[PET-OMat-S (machine-learned potential)] Fe3CoPdNi in Amm2, (010) surface, 5.5 Å film: specific surface energy = 2.17 J/m²
[rev-vdW-DF2] Ge2BiSb3Te8 in Cm, sheet, 2 layers: calculated bandgap = 0.00 eV
[PBE0@PBE] Cd2Br3Cl, sheet: calculated bandgap = 5.26 eV
[LDA] Ge2COS in No. 9 (remark: doubtful: it includes the strain energy of another functional's geometry): formation energy from the elements = -0.25 eV/atom
[PBE] Cd3Ca in No. 221, neutral vacant Cd site (Va_Cd), calculated in a cell of 32 atoms: density of states within about 0.4 eV of the Fermi energy = 0.506 states/eV per atom
[PBEsol] ordered Ga0.5Al0.5Bi in No. 156: formation energy from the elements = 0.07 eV/atom
[PBEsol] ZrO2 in No. 137: a = 3.582 Å, c = 5.172 Å; vs expt.: a = 5.11 Å (tetragonal, face-centred fluorite-type cell)
[optB88-vdW] BaSrZrTiO6 in Pmmm (remark: doubtful: it includes the strain energy of another functional's geometry): formation energy from the elements = -3.62 eV/atom
[PBE] MgFeB4 in P6/mmm: average volume per atom = 8.6 A^3/atom
[PBEsol+D3(BJ)] hexagonal GaTe in No. 194, ultrathin sheet, 2 ML: E_vac − E_CBM = 3.87 eV
[PBE] inverse spinel SnMg2O4 in No. 74, Ga on the Sn site (Ga_Sn), substitution level 1/4: a = 6.033 Å, lattice constant b = 6.247 Å, c = 8.711 Å, average of the 6 shortest interatomic distances from the doping site = 2.046 Å, lattice volume change on a per-atom basis = -1.904 %
[PBE] YCI, Sc on the Y site (Sc_Y) in a sheet, substitution level 1/8: a = 3.885 Å, lattice constant b = 7.308 Å, distance between the outermost atomic planes = 6.963 Å, average of the 5 shortest interatomic distances from the doping site = 2.514 Å, relative variation of the area per atom = -0.811 %
[PBE] fluorite CdF2 (111) in No. 225, 9.5 Å thick layer: E_vac − E_VBM = 8.28 eV; vs expt.: CdF2 (Fm-3m): ionisation energy = 11.7 eV (photoemission threshold, Ar-sputtered and annealed surface, UPS)
[revTPSS] B1 PbSe (110), 4.4 Å thick layer: calculated direct band gap = 1.875 eV; vs expt.: bulk PbSe (rocksalt, Fm-3m): smallest direct gap = 0.29 eV (300 K, direct)
[PBE] GeSi3C3Sn in No. 156, neutral vacant Si site (Va_Si) (site 1 of 3), pure-element reservoirs, 32-atom supercell (remark: doubtful: it includes the strain energy of another functional's geometry): energy of formation = 3.60 eV
[AM05] Al5GaN6 in No. 8, neutral native Al interstitial (Al_i), pure-element reservoirs, 36-atom supercell (remark: doubtful: it includes the strain energy of another functional's geometry): energy of formation = 7.65 eV